Within r2SCAN+U, Na2FePdF7 (space group Imma) is found to have a density ρ of 3.81 g/cm3.

trigonal Ta6MnCo9Si2 (space group P-3m1) was studied in DFT-r2SCAN, where its shear modulus equals 137 GPa and its Young's modulus (Y) equals 348 GPa.